First-principles data

compound & method & result \\
\hline
Pnma Ca2SiO4(100) on Pnma Ca2GeO4(100) & r2SCAN+rVV10 & work of separation (WoS) 2.18 J/m2; smallest cross-interface atomic separation 2.42 angstrom; interface dipole (ID) 0.233 eV \\
hexagonal La(0001)/HfN(100) junction & r2SCAN+rVV10 & work of separation (WoS) 1.89 J/m2; smallest cross-interface atomic separation 2.77 angstrom; Φ(La) − Φ(HfN) 1.21 eV \\